Computed values

[r²SCAN+rVV10] Ba2PdCuBi2 (P-6m2): per-atom electron population of the occupied Ba(5p) states = 6.0, barium 5p band centre (filled states only, Fermi level at zero) = -13.48 eV, per-atom electron population of the occupied Pd(4d) states = 9.5, palladium 4d band centre (filled states only, Fermi level at zero) = -2.37 eV, per-atom electron population of the occupied Cu(3d) states = 9.8, copper 3d band centre (filled states only, Fermi level at zero) = -2.47 eV
[r²SCAN] Co5Ni3 (I-4m2): ⟨V_Bader⟩(Co) = 10.5 Å³, ⟨V_Bader⟩(Ni) = 10.8 Å³
[r²SCAN] SrCaCu2Zn2 (P-3m1): average QTAIM charge of Sr = 1.35 e, average QTAIM charge of Ca = 1.37 e, average QTAIM charge of Cu = -0.83 e, average QTAIM charge of Zn = -0.54 e
[r²SCAN] La2CoRu2 (Immm): V/N = 21.1 Å^3/atom